DFT results

Rh (metallic rhodium) (Fm-3m), in compression along [100], other stresses relaxed
functional: r²SCAN
Rh–Rh distance for the most elongated neighbor pair under 10% compressive strain: 2.799 Å